First-principles data

Task: estimate the HSE06 result for NiPbCl6 (space group R-3).
Answer: theoretical electronic band gap 1.28 eV

Q: What does PBEsol give for Hf3ZrO8 (space group No. 115)?
A: The a is 3.561 angstrom, the lattice parameter c is 10.29 angstrom, the crystal density is 9.611 g/cc, the mean NN distance is 2.062 angstrom, the shortest Zr–X distance (X in the first shell) is 2.070 angstrom and the longest Zr bond length in the first coordination shell is 2.070 angstrom.

Task: estimate the r2SCAN result for Zr12AlSi5C6 (space group P-62m).
Answer: formation energy per atom -0.86 eV/atom

Task: estimate the PBEsol result for Sr2Ti2Bi2OF2 (space group No. 139).
Answer: average DOS within approximately ±0.2 eV of the Fermi level 0.392 states/eV per atom